Simulation summary

Zr$_{3}$CN [R3m, #160] / DFT (LDA) / volume per atom: 14.4 Å³ per atom
Zr4C2SeS [P-3m1], 2 + 2 superlattice / MACE-MPA-0 (machine-learned potential) / volume per atom: 16.1 Å³ per atom
Pd$_{2}$CoNiGe$_{2}$Si$_{2}$ [Pm, #6], superlattice, 1/1 stacking / DFT-PBEsol / average DOS within approximately ±0.4 eV of the Fermi level: 0.314 states/eV per atom
AlGaNAs [Pmm2, #25] / DFT-PBEsol / average DOS within approximately ±0.4 eV of the Fermi level: 0.163 states/eV per atom
yttrium chloride YCl, two-dimensional crystal, double layer, interlayer rotation 180°, Cl–Cl eclipsed across the interface / DFT (LDA) / work function Φ: 5.03 eV
Mo-Ir-Pt compound Mo$_{6}$IrPt [P-4m2, #115], superlattice, 2/2 stacking / PET-MAD-S 1.6 (machine-learned potential) / volume per atom: 15.4 Å³ per atom
Fe2CoPt3Ni2 [Pmm2] / DFT-PBE / magnetic moment: 1.30 μB/atom
InAlAsBi [Pmm2] / DFT-PBEsol / volume per atom: 29.7 Å³ per atom
ordered Cd$_{0.75}$Zn$_{0.25}$S$_{0.5}$Te$_{0.25}$Se$_{0.25}$ [Pm, #6], superlattice, 1/1 stacking / Stillinger-Weber (force field) / volume per atom: 26.4 Å³ per atom
AgAuNi$_{2}$Pd$_{2}$Sn$_{2}$ [P3m1, #156], superlattice, 1/1 stacking / PET-OMat-S (machine-learned potential) / formation energy from the elements: -0.04 eV/atom
PdIrCo2Si4 [Pm], 1 + 1 superlattice / TPSS / average DOS within approximately ±0.4 eV of the Fermi level: 0.359 states/eV per atom
sodium gold oxide NaAuO [Cmme, #67] / SevenNet-l3i5 (machine-learned potential) / volume per atom: 19.6 Å³ per atom